Calculated properties

| Formula | Space group | Case | Method | Remark | Result |
|---|---|---|---|---|---|
| Au-Ag compound AuAg8 | - | (110) thin film, around 12 Å thick, {100} surface in the parent cubic setting, substitutional In on the outermost Ag sites | vdW-DF2 | - | density of states within about 0.2 eV of the Fermi level 0.364 states/eV per atom |
| Co-Zn compound Co4Zn | I4/m, #87 | (101) slab, 8.9 Å thick film | HSE06 | doubtful: the cells may be in different spin or electronic states, so their differences needn't come from the stated change | density of states within about 0.2 eV of the Fermi level 0.223 states/eV per atom; spin polarisation near the Fermi level 24.65 %; largest spin moment on one atom 2.051 μB |
| Zr-Nb-Cu compound Zr3NbCu2 | P4/mmm, #123 | (101) slab, 9.3 Å thick film | r2SCAN+D3(BJ)-ATM | - | density of states within about 0.2 eV of the Fermi level 1.174 states/eV per atom |
| Fe6CoPt2Ni | P4mm | (110) surface, 3.8 Å film | PBEsol | - | density of states within about 0.2 eV of the Fermi level 0.942 states/eV per atom; spin polarisation near the Fermi level -58.56 %; largest spin moment on one atom 3.117 μB |